Simulation summary

ordered SnS₁.₂₅Te₀.₂₅Se₀.₅ (Cm, #8) was studied in PBEsol (remark: doubtful: it includes the strain energy of another functional's geometry), where its energy of mixing ΔE_mix (reference states: Sn₄S₅Se₃ and Sn₄S₅Te₃, both in space group R3m) equals 3.785 meV atom⁻¹.